## L12 Ni3Ge (Pm-3m)
r2SCAN meta-GGA results
elastic constant C44: 120.7 GPa
Poisson's ratio ν_H in the Hill approximation: 0.302
isotropic aggregate V_P: 6.081 km s⁻¹
polycrystalline transverse sound velocity: 3.240 km s⁻¹
Debye characteristic temperature from elastic data: 484.3 K
measured: C44 = 103 GPa (L12)

## Ti2RuSi2 (P4/mbm)
PET-OMAD-S (machine-learned potential) results
elastic constant C44: 114.6 GPa
Poisson's ratio ν_H in the Hill approximation: 0.266
isotropic aggregate V_P: 7.000 km s⁻¹
polycrystalline transverse sound velocity: 3.953 km s⁻¹
Debye characteristic temperature from elastic data: 540.5 K

## RuNiSi (P4/nmm)
r2SCAN meta-GGA results
remark: doubtful: the cell is unstable against strain in DFT
elastic constant C44: 112.7 GPa
Poisson's ratio ν_H in the Hill approximation: 0.340

## CsNaGeF6 (P312)
PET-MAD-S 1.6 (machine-learned potential) results
elastic constant C44: 13.96 GPa
Poisson's ratio ν_H in the Hill approximation: 0.328
isotropic aggregate V_P: 3.410 km s⁻¹
polycrystalline transverse sound velocity: 1.724 km s⁻¹
Debye characteristic temperature from elastic data: 216.2 K

## Mn14CrCo (P4/mmm)
MEAM (force field) results
elastic constant C44: 61.22 GPa
Poisson's ratio ν_H in the Hill approximation: 0.365
isotropic aggregate V_P: 5.171 km s⁻¹
polycrystalline transverse sound velocity: 2.382 km s⁻¹
Debye characteristic temperature from elastic data: 345.6 K

## ZrIrAl (P-62m)
PET-MAD-S 1.6 (machine-learned potential) results
elastic constant C44: 104.7 GPa
Poisson's ratio ν_H in the Hill approximation: 0.330
isotropic aggregate V_P: 4.936 km s⁻¹
polycrystalline transverse sound velocity: 2.485 km s⁻¹
Debye characteristic temperature from elastic data: 320.8 K

## BaLuO6I (P312)
SevenNet-0 (machine-learned potential) results
elastic constant C44: 29.15 GPa
Poisson's ratio ν_H in the Hill approximation: 0.307
isotropic aggregate V_P: 4.362 km s⁻¹
polycrystalline transverse sound velocity: 2.300 km s⁻¹
Debye characteristic temperature from elastic data: 298.1 K

## TaCoNiGa (F-43m), fixed TaCoNiAl cell
HSE06 hybrid DFT results
elastic constant C44: 139.5 GPa
highest spin magnetic moment among all atomic sites: 1.756 Bohr magnetons
Poisson's ratio ν_H in the Hill approximation: 0.387
isotropic aggregate V_P: 5.006 km s⁻¹
polycrystalline transverse sound velocity: 2.148 km s⁻¹
Debye characteristic temperature from elastic data: 308.6 K

## Pd5AuIn4 (P4/mmm)
MACE-MPA-0 (machine-learned potential) results
elastic constant C44: 45.71 GPa
Poisson's ratio ν_H in the Hill approximation: 0.418

## La2RuAlO6 (R-3)
MACE-MPA-0 (machine-learned potential) results
elastic constant C44: 56.24 GPa
Poisson's ratio ν_H in the Hill approximation: 0.361
isotropic aggregate V_P: 5.949 km s⁻¹
polycrystalline transverse sound velocity: 2.777 km s⁻¹
Debye characteristic temperature from elastic data: 406.9 K

## SrIr2In9 (P6/mmm)
MACE-MPA-0 (machine-learned potential) results
elastic constant C44: 23.86 GPa
Poisson's ratio ν_H in the Hill approximation: 0.360
isotropic aggregate V_P: 3.037 km s⁻¹
polycrystalline transverse sound velocity: 1.421 km s⁻¹
Debye characteristic temperature from elastic data: 163.0 K

## CsRb3Gd4Se8 (R-3m)
GGA-PBEsol results
elastic constant C44: 23.36 GPa
highest spin magnetic moment among all atomic sites: 6.939 Bohr magnetons
Poisson's ratio ν_H in the Hill approximation: 0.252
isotropic aggregate V_P: 3.474 km s⁻¹
polycrystalline transverse sound velocity: 2.000 km s⁻¹
Debye characteristic temperature from elastic data: 211.2 K

## Ca3Fe2O6 (R-3c)
MACE-MPA-0 (machine-learned potential) results
elastic constant C44: 47.17 GPa
Poisson's ratio ν_H in the Hill approximation: 0.275
isotropic aggregate V_P: 7.038 km s⁻¹
polycrystalline transverse sound velocity: 3.921 km s⁻¹
Debye characteristic temperature from elastic data: 563.6 K

## Fe2CoPd (I4/mmm)
EAM (force field) results
elastic constant C44: 79.99 GPa
Poisson's ratio ν_H in the Hill approximation: 0.365
isotropic aggregate V_P: 4.894 km s⁻¹
polycrystalline transverse sound velocity: 2.253 km s⁻¹
Debye characteristic temperature from elastic data: 325.7 K

## IrRh6Zn (P4/mmm)
GGA-PBEsol results
elastic constant C44: 168.9 GPa
Poisson's ratio ν_H in the Hill approximation: 0.277
isotropic aggregate V_P: 5.900 km s⁻¹
polycrystalline transverse sound velocity: 3.278 km s⁻¹
Debye characteristic temperature from elastic data: 456.0 K

## KLaSn2O6 (P4/mmm)
MACE-MPA-0 (machine-learned potential) results
elastic constant C44: 72.86 GPa
Poisson's ratio ν_H in the Hill approximation: 0.266
isotropic aggregate V_P: 6.464 km s⁻¹
polycrystalline transverse sound velocity: 3.652 km s⁻¹
Debye characteristic temperature from elastic data: 504.0 K